Computed values

| formula | symmetry | system | theory | remark | result | experiment |
|---|---|---|---|---|---|---|
| MoCr2 | P63/mmc | - | DFT-r2SCAN | - | lattice constant a 4.782 Å; lattice constant c 7.845 Å | - |
| LiNbO3-type ZnSnO3 | - | zinc-site tungsten (WZn), 1/8 substitution | DFT-r2SCAN | doubtful: the moment doesn't fit the electron count, so bands are partly filled on this k-mesh | calculated widest gap near the Fermi level 1.762 eV; calculated gap between filled and empty levels 0.000 eV | undoped ZnSnO3 (R3c): band gap = 3.4 eV |
| Pt2PdNi3 | No. 156 | (11-20) slab, t_film = 8.0 Å | WC | - | work function 4.79 eV | - |
| Pd3PtSi4 | No. 6 | - | DFT-PBEsol | - | density of states within about 0.4 eV of the Fermi level 0.268 states/eV per atom; shear modulus (Hill average) 72.28 GPa; Young's modulus (Hill average) 190.8 GPa; highest zone-centre vibration of the computed cell 391.8 cm⁻¹; energy of mixing from PtSi and PdSi in the Pnma structure -5.645 meV/atom; Poisson's ratio (Hill average) 0.320 | - |